Calculated properties

Li2LuMnSe4 in P2/m by PET-OMat-S (machine-learned potential) (remark: without LO-TO splitting) → highest Γ-point phonon frequency 265 cm^-1
RhAuGeS4 in #74, -2.25% biaxial strain in the (100) plane by PBEsol → volume per atom 17.9 Å3/atom
Al2Ti6O in #164, at 3 GPa by PBEsol → calculated band gap 0.00 eV
CdSnSi2O6 in R-3 by rev-vdW-DF2 → volume per atom 12.4 Å3/atom
TaRuPb2O6 in #123, at 5 GPa by HSEsol → calculated band gap 0.00 eV
Mn4ScLuC4 in #22, +2.4% biaxial strain in the (001) plane by r2SCAN → density of states N(E) averaged over approximately E_F ± 0.2 eV 0.740 states/eV per atom, elastic strain energy 15.14 meV/atom, mean in-plane normal stress in the tension-positive convention 9.161 GPa
CoVO4 in Cmmm by r2SCAN → longest center-to-vertex distance in the O coordination polyhedron 1.883 Å
Cr2CaS4 in #10, spins up-up-down by SOGGA11-X → calculated band gap 3.78 eV
Be2Cd3Se4Te in #160 by PET-OMat-S (machine-learned potential) → volume per atom 25.8 Å3/atom
MgAgAs-type PtTiGe, +3.6% shear strain between [001] and [110] by PBEsol → direction-averaged hole mass m_h (harmonic mean) 0.643 m0, elastic strain energy 5.974 meV/atom, τ 3.063 GPa
CuAg2Se in C2/m by LDA → density of states N(E) averaged over approximately E_F ± 0.2 eV 0.251 states/eV per atom
Mn3Al2B2 in Cmmm, spins alternating (001) planes by LDA → total magnetic moment per atom 0.00 μB per atom
MnMgSe2 in #115, -1% biaxial strain in the (001) plane by PET-OMat-S (machine-learned potential) → volume per atom 26.1 Å3/atom
Al3Ni3PtCo in #38 by HSE06 → volume per atom 11.9 Å3/atom
Mn2MoN in P-6m2 by HSE06 → density of states N(E) averaged over approximately E_F ± 0.2 eV 0.560 states/eV per atom, near-E_F spin polarization 7.67 %, largest local magnetic moment (spin contribution) 2.803 Bohr magnetons
NiAs-type MgTe in P63/mmc by HSE06+D3 (remark: doubtful: two programs disagree under rev-vdW-DF2) → c-axis lattice parameter 6.780 Å